Within LAK on r2SCAN geometries, an O atom (bonded to 1 In and 2 Ga at 1.85 to 2.19 Å) in a-InGaZnO4 (defect-free quenched configuration #3) (remark: such values missed their lab check; a learned potential made the glass) is found to have a C_Q(¹⁷O) of 3.95 MHz.
Within harmonic transition-state theory on r2SCAN+rVV10//rev-vdW-DF2, the reaction CH3CH(CH3)NCCHNC(CH)CH3* → CH3CH(CH3)NCCHNC(C)CH3* + H* on Al/Co-terminated CoAl(110) (remark: the same calculation in rev-vdW-DF2 missed its lab check on barriers; the program warned about an electronic state; the slab's lower magnetic state isn't used) is found to have a base-10 logarithm of the forward reaction rate constant in s⁻¹ at 200 °C of 6.4, a base-10 logarithm of the forward reaction rate constant in s⁻¹ at 300 °C of 7.6 and a base-10 logarithm of the forward reaction rate constant in s⁻¹ at 400 °C of 8.5.
Within r²SCAN, MoIr3 (P63/mmc) (remark: not checked against measurements) is found to have a ballistic conductance per unit area across the (0001) plane of 0.775 ×10¹⁵ S/m², a ballistic conductance per unit area across the (10-10) plane of 0.764 ×10¹⁵ S/m², a ballistic conductance per unit area across the (11-20) plane of 0.759 ×10¹⁵ S/m², a ballistic conductance per unit area across the (10-11) plane of 0.859 ×10¹⁵ S/m² and a direction-averaged specific Sharvin conductance of 0.818 ×10¹⁵ S/m².
Within CCSD(T)//PBE0-D3(BJ), the gas-phase reaction GaMe2(NHtBu) → GaMe2(NH2) + Me2C=CH2 (remark: not checked against measurements) is found to have an enthalpy of activation at 298 K (one step) of 296.4 kJ/mol.
One H2 molecule in porous organosilicate glass (SiCOH) with a CH3:Si ratio of 2:3 (Si27C18O45H54 model) (diffusion bottleneck in a single cell, its center 1.94 Å from the closest atom of the guest-free glass, closest contact d(H···H) = 2.32 Å) was studied in r2SCAN+rVV10 (remark: the glass is a bond-switching model; one of the path's saddles is unconfirmed, so the barrier may be too low), where its length of the activated jump equals 1.0 Å, its maximum displacement of any glass atom between the initial and final states of the hop equals 0.1 Å, its saddle-point energy of that single hop relative to its higher-energy endpoint (lower-precision settings) equals 0.08 eV and its barrier height of that single hop above the lower of its two minima, at coarser numerical settings equals 0.08 eV.
Within PBEsol, a single Ir adatom on bare wurtzite ZnO(10-10) (unreacted with the surface) (remark: the same calculation in r2SCAN+rVV10 missed its lab check; rests on an intact structure that is metastable against reacting with the surface) is found to have a single-atom adsorption strength relative to the gas-phase atom (higher = more strongly bound) of 3.07 eV.
wurtzite AlN with Be on 4.17% of the cation sites and Sn on 4.17% of the cation sites (stress-free, one quasi-random Al44Be2Sn2N48 cell, single domain) was studied in PBEsol (remark: not checked against measurements), where its e33 piezoelectric coefficient equals 1.57 C m⁻², its e31 piezoelectric coefficient equals -0.63 C m⁻², its e15 piezoelectric coefficient equals -0.34 C m⁻² and its effective e31 of a clamped film equals -1.10 C m⁻².
Within HSE06-D3(BJ)//r2SCAN+rVV10, the reaction InCl3(CH3CN)2* + 3 H* (on O) → In vacancy holding 3 H + InCl3(CH3CN)2(g) at a top In atom (originally bonded to 5 O) on pristine bixbyite In2O3(111) surface (1.78 nm² surface cell) (remark: not checked against measurements; a state may be metastable) is found to have a desorption energy (E_des) of the etch product of 3.45 eV.
Within HSE06, wurtzite AlN co-doped with Ti on 4.17% of cation sites and C on 4.17% of anion sites (unstressed single-domain crystal, disorder represented by a single Al46Ti2C2N46 quasirandom cell) (remark: not checked against measurements) is found to have an e33 piezoelectric coefficient of 1.58 C m⁻², an e31 piezoelectric coefficient of -0.58 C m⁻², an e15 piezoelectric coefficient of -0.28 C m⁻² and an effective e31 of a clamped film of -1.07 C m⁻².
Within ωB97M(2)//PBE0-D3(BJ), the gas-phase reaction V(OtBu)4 → V(OH)(OtBu)3 + Me2C=CH2 (remark: not checked against measurements) is found to have a reaction enthalpy change, ΔH_rxn (298 K) of 86.2 kJ/mol.
Within scalar-relativistic Hartree-Fock, the sodium–magnesium neutral-atom pair in isolation (lowest electronic state obtained, classical binary collision, repulsive part of the potential only, energy in the centre-of-mass frame) (remark: not checked against measurements) is found to have a MTCS at 100 eV of 2.32 Å², a MTCS at 300 eV of 1.27 Å², a MTCS at 1000 eV of 0.500 Å² and a MTCS at 3000 eV of 0.199 Å².
Within DD-PBE0 on HSE06 geometries, a defect pair of F at an interstitial site and a F-on-O substitution in alpha-quartz SiO2 (charge -1, spin 1/2, about C1 symmetry, nucleus: O with 2 Si at 1.60 to 1.63 Å, 1.63 Å from the atom with the most spin) (remark: this charge is never the stable one) is found to have an isotropic part of the ¹⁷O hyperfine tensor of -43.7 MHz, an A_dip(¹⁷O) (A∥ = A_iso + 2A_dip) of -4.39 MHz, an electric quadrupole interaction constant eQV_zz/h of O-17 of -5.45 MHz and a spin density integrated over the atom's Voronoi cell of 0.027 electrons.